Simulation summary

formula  system  theory  minimum intra-cluster Nb-Nb bond length [angstrom]  distance to the nearest surface Ir atom [angstrom]  net Bader charge of the cluster [e]  Hirshfeld-partitioned net spin moment on the supported cluster [μ_B]  adhesion energy relative to the free cluster frozen in its supported geometry (positive = bound) [eV]
a 4-atom Nb cluster on Ir(111)  lowest flat-lying form  r2SCAN+rVV10  2.85  2.41  3.21  1.3  19.04